Calculated properties

- lead hexafluorozirconate (PbZrF6) (space group Cmme, orthorhombic): DFT (r2SCAN) magnetic moment 0.00 μB per atom
- AlSnTaO6 (space group P42nm): r2SCAN+rVV10 magnetic moment 0.00 μB per atom